Simulation summary

Formula, Symmetry, Case, Method, Remark, ΔE_sub [eV]
Y2Zr2O7, "C2/m, no. 12", "N_{O} (4-fold site), 1 in every 21 substituted", HSE06, -, 5.7
TaW3S7Te, "P1, no. 1", "I_{S} (site 3 of 7), 1 in every 14 substituted", MACE-MPA-0 (machine-learned potential), doubtful: it includes the strain energy of another functional's geometry, 1.3
MgAg2SnTe4, I-4, "Pb substituting for Ag (site 2 of 2), 1 in 8", r2SCAN, doubtful, 0.4
Sr2Pt6BSb, "R-3m, no. 166", "C_{B}, 1 in every 4 substituted", PET-MAD-S 1.6 (machine-learned potential), -, 2.0